Calculated properties

[HSE12] FeRhPd (P4/nmm), (110) surface, 5.7 Å film (remark: doubtful: it includes the strain energy of another functional's geometry): surface formation energy = 1.79 J m-2
[DFT-PBEsol] hexagonal Co₅Al (#189), (101̄0) slab, 11.2-Å-thick slab: surface formation energy = 2.92 J m-2
[MACE-MPA-0 (machine-learned potential)] Mn5Co6Si (Immm), (001) surface, 17.8 Å film: surface formation energy = 2.04 J m-2
[DFT-HSE06] rhombohedral Sc₂N (#166), (112̄0) slab, 6.4-Å-thick slab (remark: doubtful: it includes the strain energy of another functional's geometry): surface formation energy = 1.72 J m-2
[optPBE-vdW] hexagonal BaPdP (#187), (112̄0) slab, 6.2-Å-thick slab (remark: doubtful: it includes the strain energy of another functional's geometry): surface formation energy = 0.90 J m-2
[DFT (LDA)] B2 ScAg, (1 1 0) slab, 14.4-Å-thick slab (remark: doubtful: it includes the strain energy of another functional's geometry): surface formation energy = 1.51 J m-2
[HSEsol] orthorhombic La₂InGe (#38), (0 1 0) slab, 4.6-Å-thick slab (remark: doubtful: it includes the strain energy of another functional's geometry): surface formation energy = 1.11 J m-2
[DFT-PBEsol] rhombohedral CaZnSbH (#166), (112̄0) slab, 4.3-Å-thick slab: surface formation energy = 0.49 J m-2